First-principles data

| formula | symmetry | system | method | result |
|---|---|---|---|---|
| AgTaS3 | Pnma | - | GGA-PBEsol | ΔE_f -0.67 eV/atom |
| β-tin-type InSb | - | (100) slab, 11.6 Å slab | LDA | DOS near E_F (about ±0.2 eV) 0.362 states/eV per atom |